First-principles data

At the r2SCAN meta-GGA level, BaAu2Ga5 [Immm] shows a ⟨V_Bader⟩(Ba) of 25.9 Å³, a ⟨V_Bader⟩(Au) of 25.5 Å³ and a ⟨V_Bader⟩(Ga) of 18.0 Å³. At the r2SCAN meta-GGA level, V₆InSi [Pm-3, cubic] shows a ⟨V_Bader⟩(V) of 12.3 Å³, a ⟨V_Bader⟩(In) of 20.3 Å³ and a ⟨V_Bader⟩(Si) of 18.5 Å³. According to r2SCAN meta-GGA, Nb6RhPd [I4/mmm] has a ⟨V_Bader⟩(Nb) of 16.2 Å³, a ⟨V_Bader⟩(Rh) of 20.3 Å³ and a ⟨V_Bader⟩(Pd) of 19.3 Å³. According to r2SCAN meta-GGA, CrRh₅Pd₂ [I4/mmm, tetragonal] has a ⟨V_Bader⟩(Cr) of 9.4 Å³, a ⟨V_Bader⟩(Rh) of 14.6 Å³ and a ⟨V_Bader⟩(Pd) of 14.5 Å³. According to r2SCAN meta-GGA, Sc₂Pt₉In [P4/mmm, tetragonal] has a ⟨V_Bader⟩(Sc) of 9.1 Å³, a ⟨V_Bader⟩(Pt) of 17.7 Å³ and a ⟨V_Bader⟩(In) of 12.9 Å³. At the r2SCAN+rVV10 level, TiS3 [P21/m] shows a ⟨V_Bader⟩(Ti) of 8.8 Å³ and a ⟨V_Bader⟩(S) of 21.8 Å³. According to r2SCAN meta-GGA, Ca4Pd2Ag5 [P2/m] has a ⟨V_Bader⟩(Ca) of 14.3 Å³, a ⟨V_Bader⟩(Pd) of 26.6 Å³ and a ⟨V_Bader⟩(Ag) of 28.1 Å³. At the r2SCAN meta-GGA level, Ba₂MgAgAu [P4/nmm, tetragonal] shows a ⟨V_Bader⟩(Ba) of 33.4 Å³, a ⟨V_Bader⟩(Mg) of 10.8 Å³, a ⟨V_Bader⟩(Ag) of 50.8 Å³ and a ⟨V_Bader⟩(Au) of 45.6 Å³. According to r2SCAN meta-GGA, MgPd2Al2 [P4/mbm] has a ⟨V_Bader⟩(Mg) of 6.5 Å³, a ⟨V_Bader⟩(Pd) of 27.2 Å³ and a ⟨V_Bader⟩(Al) of 8.8 Å³. According to r2SCAN meta-GGA, Ca₃Ru₂Ga₉ [Immm, orthorhombic] has a ⟨V_Bader⟩(Ca) of 13.3 Å³, a ⟨V_Bader⟩(Ru) of 20.6 Å³ and a ⟨V_Bader⟩(Ga) of 19.1 Å³. At the r2SCAN meta-GGA level, Pt₅InAs [P4/mmm, tetragonal] shows a ⟨V_Bader⟩(Pt) of 17.9 Å³, a ⟨V_Bader⟩(In) of 12.8 Å³ and a ⟨V_Bader⟩(As) of 12.5 Å³. At the r2SCAN+rVV10 level, Cs₃TlSe₃ [C2/m, monoclinic] shows a ⟨V_Bader⟩(Cs) of 40.9 Å³, a ⟨V_Bader⟩(Tl) of 26.1 Å³ and a ⟨V_Bader⟩(Se) of 44.5 Å³. According to r2SCAN meta-GGA, AgSbS₂ [Fdd2, orthorhombic] has a ⟨V_Bader⟩(Ag) of 19.8 Å³, a ⟨V_Bader⟩(Sb) of 21.0 Å³ and a ⟨V_Bader⟩(S) of 23.9 Å³. According to r2SCAN meta-GGA, Chevrel-phase Mo₃Te₄ has a ⟨V_Bader⟩(Mo) of 15.3 Å³ and a ⟨V_Bader⟩(Te) of 34.8 Å³. According to r2SCAN+rVV10, KFe4HC13O13 [Cc] has a ⟨V_Bader⟩(K) of 20.4 Å³, a ⟨V_Bader⟩(Fe) of 9.2 Å³, a ⟨V_Bader⟩(H) of 6.3 Å³, a ⟨V_Bader⟩(C) of 9.4 Å³ and a ⟨V_Bader⟩(O) of 18.6 Å³. At the r2SCAN meta-GGA level, ScMn₂Si₂ [Pbcm, orthorhombic] shows a ⟨V_Bader⟩(Sc) of 10.5 Å³, a ⟨V_Bader⟩(Mn) of 13.0 Å³ and a ⟨V_Bader⟩(Si) of 17.6 Å³.